DFT results

amorphous TiO₂ with 4.1×10¹⁴ OH/cm², reaction Ru(cymene)(chd) → Ru(cymene)* + chd (Ru(cymene)(chd) = (1,3-cyclohexadiene)(p-cymene)ruthenium), 1.46 nm² cell, gas at 10 Pa; transition-state theory on r2SCAN+rVV10 (remark: this method missed its lab check on sticking probabilities; a higher saddle may lie on the way; a lower path may exist; a spin crossing wasn't calculated; one patch of a glass that a learned potential made; the saddle covers only part of the step; with estimated vibrations); log10(A / s⁻¹) for the reaction from the adsorbed state at 250 °C 12.2; log10 k_fwd (k_fwd in s⁻¹, adsorbed reactant) at 250 °C -3.5